Computed values

TiSTe, sheet, -0.75% uniaxial strain in its plane, at right angles to a shortest lattice vector; revPBE; D(E) averaged from about 0.2 eV below to about 0.2 eV above E_F: 0.312 states/eV per atom; strain-induced change in total energy: 0.428 meV per atom; 2D uniaxial stress σ (positive in tension): -0.421 N/m
Ag2SeP (No. 166); r2SCAN meta-GGA; D(E) averaged from about 0.2 eV below to about 0.2 eV above E_F: 0.465 states/eV per atom; ⟨v_F⟩: 7.473 10⁵ m/s
Mg5Ag (R32); PW91 (remark: doubtful); D(E) averaged from about 0.2 eV below to about 0.2 eV above E_F: 0.298 states/eV per atom
Ga2AlBN2As2 (P3m1); WC; D(E) averaged from about 0.2 eV below to about 0.2 eV above E_F: 0.100 states/eV per atom
ZrWSe2Te2 (No. 156), using the WMoSe2Te2 cell parameters; rVV10; D(E) averaged from about 0.2 eV below to about 0.2 eV above E_F: 0.507 states/eV per atom
GaIn2Se2S2 (No. 156), at 2 GPa; rSCAN; D(E) averaged from about 0.2 eV below to about 0.2 eV above E_F: 0.444 states/eV per atom
Nb2Ti3C2N3 (No. 160), (0001) biaxial strain, ε = +0.75%; DFT (PBE); D(E) averaged from about 0.2 eV below to about 0.2 eV above E_F: 0.409 states/eV per atom; strain-induced change in total energy: 1.632 meV per atom; average of the two in-plane principal stresses (tension taken as positive): 3.717 GPa
SiC (No. 194); PBEsol+D3; D(E) averaged from about 0.2 eV below to about 0.2 eV above E_F: 0.106 states/eV per atom
Nb4AsP3 (No. 25), uniaxial strain ε = +1.5% along [010]; r²SCAN+rVV10 (remark: doubtful); D(E) averaged from about 0.2 eV below to about 0.2 eV above E_F: 0.119 states/eV per atom
TaNbWC3 (Imm2); DFT-LDA; D(E) averaged from about 0.2 eV below to about 0.2 eV above E_F: 0.399 states/eV per atom
AlCu (P4/mmm); DFT (PBEsol); D(E) averaged from about 0.2 eV below to about 0.2 eV above E_F: 0.300 states/eV per atom; ⟨v_F⟩: 9.111 10⁵ m/s
FeNi (No. 221); DFT (PBE); D(E) averaged from about 0.2 eV below to about 0.2 eV above E_F: 1.552 states/eV per atom; ⟨v_F⟩: 2.675 10⁵ m/s; electron spin polarization in an energy window around E_F: -78.75 %; largest single-site spin moment (m_max): 2.745 μB; vs observed: Fe0.5Ni0.5 (alloy, Fm-3m): ordered moment = 2.54 μB (single crystal, for Fe, 300 K, disordered, neutron scattering)
InAgAu2 (No. 187); PBE+D3(BJ); D(E) averaged from about 0.2 eV below to about 0.2 eV above E_F: 0.288 states/eV per atom; ⟨v_F⟩: 10.28 10⁵ m/s
CsCl-type RuSi (Pm-3m); rSCAN; D(E) averaged from about 0.2 eV below to about 0.2 eV above E_F: 0.115 states/eV per atom
B2 AuY; WC; D(E) averaged from about 0.2 eV below to about 0.2 eV above E_F: 0.606 states/eV per atom; ⟨v_F⟩: 6.040 10⁵ m/s
Ti2CGe (No. 194), using the Ti2CSn cell parameters; SCAN; D(E) averaged from about 0.2 eV below to about 0.2 eV above E_F: 0.473 states/eV per atom
MgAl2PbO6 (P4/mmm); r²SCAN+rVV10 (remark: doubtful: the average over energy may be far from the value at the Fermi level itself, and can even change the other way); D(E) averaged from about 0.2 eV below to about 0.2 eV above E_F: 0.602 states/eV per atom
Mo3W3B2P2 (No. 38), (001) plane strained biaxially by +2%, remaining dimensions unchanged; DFT-LDA; D(E) averaged from about 0.2 eV below to about 0.2 eV above E_F: 0.555 states/eV per atom; strain-induced change in total energy: 18.14 meV per atom; average of the two in-plane principal stresses (tension taken as positive): 11.42 GPa
LiC (Fm-3m); PBEsol+D3(BJ); D(E) averaged from about 0.2 eV below to about 0.2 eV above E_F: 0.559 states/eV per atom; ⟨v_F⟩: 5.540 10⁵ m/s
TaCd3 (Pm-3m), +1% biaxial strain in the (001) plane, other dimensions held; SCAN; D(E) averaged from about 0.2 eV below to about 0.2 eV above E_F: 0.352 states/eV per atom; ⟨v_F⟩: 5.579 10⁵ m/s
KMoAsCl2 (P-6m2), on the lattice of KTiAsCl2; DFT (PBE); D(E) averaged from about 0.2 eV below to about 0.2 eV above E_F: 0.195 states/eV per atom; electron spin polarization in an energy window around E_F: -9.87 %; largest single-site spin moment (m_max): 1.313 μB
NbTaS2Se2, ultrathin sheet; r2SCAN meta-GGA; D(E) averaged from about 0.2 eV below to about 0.2 eV above E_F: 0.633 states/eV per atom
InAuO2 (No. 99); DFT-LDA; D(E) averaged from about 0.2 eV below to about 0.2 eV above E_F: 0.496 states/eV per atom; ⟨v_F⟩: 4.974 10⁵ m/s
VTaF (No. 8); DFT-LDA; D(E) averaged from about 0.2 eV below to about 0.2 eV above E_F: 0.519 states/eV per atom; ⟨v_F⟩: 3.700 10⁵ m/s